First-principles data

With PBEsol at r2SCAN's lattice, we obtain for the complex formed by P-site O and In-site Mg in zinc-blende InP in F-43m (charge 0, C3v symmetry) a Mg-O bond distance at the defect in the 64-site cell with one k-point of 2.106 Å.